Calculated properties

According to rev-vdW-DF2, SiIOH(ads) → SiOH(ads) + I(ads) on hexagonal MoSi₂(10-11) (Si termination) (remark: the saddle has no imaginary mode on a rigid slab; the barrier may be too low, as DFT didn't follow the whole path) has a transition-state Si–I bond length for the bond being broken of 4.03 Å, a q_Bader(ads) at the TS of -0.29 e and a ZPE correction to the forward barrier of -0.03 eV.